compound & system & theory & average Bader charge per Ba atom [e] & average Bader charge per Zr atom [e] & average Bader charge per O atom [e] \\
\hline
monoclinic (P21/c) ZrO2 with Ba on 3.12% of the cation sites and compensating vacancies on 1.56% of the O sites & clamped to the polar phase's (001) plane at 0% biaxial strain, in its own lowest orientation, one quasi-random Zr31BaO63 cell & r2SCAN+rVV10 & 1.54 & 2.67 & -1.34 \\